Simulation summary

Na$_{2}$TaNbO$_{6}$ (#123), [001], [100] shear strain component = +2.25%
functional: DFT-PBE
computed minimum direct band gap: 1.878 eV